compound; symmetry; theory; result
TbTlP₂Se₆; P2₁, monoclinic; r2SCAN+rVV10; "mean phonon frequency (Tl) 43 cm-1; mean phonon frequency (Tb) 97 cm-1; mean phonon frequency (P) 379 cm-1; mean phonon frequency (Se) 136 cm-1"
LaCaNS; R3m, rhombohedral; DFT (r2SCAN); "mean phonon frequency (Ca) 185 cm-1; mean phonon frequency (La) 127 cm-1; mean phonon frequency (N) 323 cm-1; mean phonon frequency (S) 225 cm-1"